DFT results

formula  system  theory  remark  energy of the transition state less that on the clean surface, both relative to the gas [eV]
the reaction Cu(dmap)2* → Cu(CH3N(CH3)CH2CH(CH2)O)(dmap)* + H* on Al-terminated θ-CuAl2(001) precovered with 1.1 dmap per nm²  1.83 nm² cell, dmap: 1-dimethylamino-2-propoxide  rev-vdW-DF2  this method missed its lab check on clean surfaces' barriers; the surface itself rearranges; it binds differently on the clean surface  0.45
reaction H2* + F* → HF* + H* on Mo(110) precovered with 8.0 O per nm²  simulation cell of 1.12 nm² in the surface plane  optB88-vdW//rev-vdW-DF2  the same calculation in rev-vdW-DF2 missed its lab check on clean surfaces' barriers; it binds differently on the clean surface; the clean surface's value is doubtful  0.63
reaction Ir(MeCp)(chd)* → Ir(chd)* + (MeCp)* on Ir(111) precovered with 5.0 O per nm²  1.61 nm² cell, chd: 1,3-cyclohexadiene  optB88-vdW//rev-vdW-DF2  the same calculation in rev-vdW-DF2 missed its lab check on clean surfaces' barriers; the barrier may be too high, as the path starts above the reactants' lowest state; the clean surface's value is doubtful; DFT didn't follow the whole path; it binds differently on the clean surface  0.04
the reaction NH2* → NH* + H* on Si-terminated tetragonal MoSi2(112) precovered with 9.7 N per nm²  1.24 nm² cell  RPBE//rev-vdW-DF2  the layer has a lower arrangement that the search missed; the barrier may be too high, as the path starts above the reactants' lowest state; the surface itself rearranges; may include a further rebuilding of the surface; the barrier may be too low, as DFT didn't follow the whole path  0.10
the reaction Rh(acac)(CO)2* → Rh(CO)2* + acac* on Rh(111) precovered with 23.5 B per nm²  1.57 nm² cell, acac: acetylacetonate  r²SCAN+rVV10//rev-vdW-DF2  the same calculation in rev-vdW-DF2 missed its lab check on clean surfaces' barriers; the layer has a lower arrangement that the search missed; the saddle has no imaginary mode on a rigid slab; the surface itself rearranges; the search may have missed a lower arrangement of the layer; the slab's lower magnetic state isn't used; it binds differently on the clean surface  1.29
the reaction Ru(tmm)(CO)3* → Ru(CO)3* + tmm* on Ru(0001) precovered with 7.5 NH per nm²  1.59 nm² cell, tmm: trimethylenemethane  RPBE//rev-vdW-DF2  the barrier may be too high, as the path starts above the reactants' lowest state; DFT didn't follow the whole path; the clean surface's value is doubtful; it binds differently on the clean surface  2.26
the reaction SiH3Cl* → SiH2Cl* + H* on Si-terminated CoSi2(111) precovered with 16.1 Si per nm²  1.12 nm² cell  rev-vdW-DF2  this method missed its lab check on clean surfaces' barriers; DFT didn't follow the whole path; the clean surface's value is doubtful; it binds differently on the clean surface  0.27
the reaction CH* → C* + H* on Al/Sc-terminated Al3Sc(111) precovered with 14.6 N per nm²  1.16 nm² cell  rev-vdW-DF2  this method missed its lab check on clean surfaces' barriers; the layer has a lower arrangement that the search missed; the barrier may be too high, as the path starts above the reactants' lowest state; the surface itself rearranges; counts from the reactant's rearranged layer; may include a further rebuilding of the surface  -0.11
reaction Ni(Me-amd)2* → Ni(Me-amd)* + Me-amd* on Al/Ni-terminated NiAl(110) precovered with 4.9 CN per nm²  1.64 nm² cell, Me-amd: N,N'-dimethylacetamidinate  rev-vdW-DF2  this method missed its lab check on clean surfaces' barriers; the saddle has no imaginary mode on a rigid slab; the barrier may be too low, as DFT didn't follow the whole path; it binds differently on the clean surface; the clean surface's cell may differ in width  0.16
MoCl5* dissociation into MoCl4* and Cl* on Si-terminated Mo3Si(110) with 5.2 preadsorbed I atoms per nm²  simulation cell of 1.35 nm² in the surface plane  optB88-vdW//rev-vdW-DF2  the same calculation in rev-vdW-DF2 missed its lab check on clean surfaces' barriers; it binds differently on the clean surface  2.02
Ir(CH2CHCH2)3(ad) → Ir(CH2CHCH2)2(CH2CHCH)(ad) + H(ad) on Al/Ir-terminated IrAl(110) precovered with CH2CHCH2 at 2.8 × 10¹⁴ cm⁻²  simulation cell of 1.79 nm² in the surface plane  optB88-vdW//rev-vdW-DF2  the same calculation in rev-vdW-DF2 missed its lab check on clean surfaces' barriers; the clean surface was searched harder than the layer; it binds differently on the clean surface  0.24
reaction SiH4* → SiH3* + H* on Ni/Si-terminated NiSi(111) precovered with 1.3 (Cp) per nm²  simulation cell of 1.54 nm² in the surface plane  rev-vdW-DF2  this method missed its lab check on clean surfaces' barriers; the barrier may be too low, as DFT didn't follow the whole path; the clean surface's cell may differ in width; the clean surface's value is doubtful; it binds differently on the clean surface  -0.09
transfer of one hydrogen atom from SiH2Cl2* to the surface, leaving SiHCl2*, on Cl-modified CoSi(100) (Co/Si-terminated, 8.5 preadsorbed Cl/nm²)  simulation cell of 1.17 nm² in the surface plane  optB88-vdW//rev-vdW-DF2  the same calculation in rev-vdW-DF2 missed its lab check on clean surfaces' barriers; the surface itself rearranges; getting through the layer probably has a higher barrier; it binds differently on the clean surface; the top lies below the separated reactants or products  1.97